compound, space group, case, theory, result
CaScCu2Si2, P-3m1, -, MACE-MPA-0 (machine-learned potential), B_0 64 GPa
Cs2Li4Br5Cl, I-42m, at 1 GPa, LDA, cell volume per atom 25.4 Å3/atom